Formula	Theory	Site energy difference (final site minus initial site) [eV]	Activation energy for migration [eV]
Na hopping along Si⁰-Si²⁺-O at a Si(001)/SiO2 interface, model A (entry 12: Si-Si 2.33 Å, Si-O-Si 138°)	PET-MAD (a learned potential)	-0.987	0.0178